Simulation summary

Within DFT-PBEsol, cation-ordered wurtzite Zn3WN4 (ε_biax = -3.6% in the (100) plane) is found to have a longest distance from W to its first shell of neighbours of 1.883 Å and a strain normal to the (100) plane of 3.667 %.
monoclinic ordered W0.25Mo0.75Te2 (space group Pm) (8 GPa) was studied in PBE+D3(BJ), where its longest distance from W to its first shell of neighbours equals 2.815 Å and its change in volume equals -9.981 %.
monoclinic ordered Nb0.5Ta0.5W (space group P2/m) (ε_biax = -2.4% in the (001) plane) was studied in DFT (r2SCAN), where its longest distance from W to its first shell of neighbours equals 2.893 Å and its strain normal to the (001) plane equals 3.408 %.
Within DFT-PBE, MnP-type WP is found to have a longest distance from W to its first shell of neighbours of 2.559 Å.
Within DFT-PBE, orthorhombic WTiO4 (space group Cmmm) (ε_biax = -1% in the (010) plane) is found to have a longest distance from W to its first shell of neighbours of 2.034 Å and a strain normal to the (010) plane of 0.433 %.
monoclinic ordered W0.25Mo0.75 (space group P2/m) (ε_biax = -1.5% in the (001) plane) was studied in DFT-PBEsol, where its longest distance from W to its first shell of neighbours equals 2.749 Å and its strain normal to the (001) plane equals 1.444 %.
orthorhombic W2MoSi6 (space group C222) (ε_biax = +1% in the (001) plane) was studied in DFT-PBEsol, where its longest distance from W to its first shell of neighbours equals 2.691 Å and its strain normal to the (001) plane equals -0.628 %.
orthorhombic Ta5WC6 (space group Cmmm) was studied in DFT-PBE, where its longest distance from W to its first shell of neighbours equals 2.235 Å.